Simulation summary

Cu2SiO3 (Cmc21); DFT-r2SCAN (remark: doubtful; without LO-TO splitting); maximum zone-center phonon frequency (no LO-TO splitting) 1174 1/cm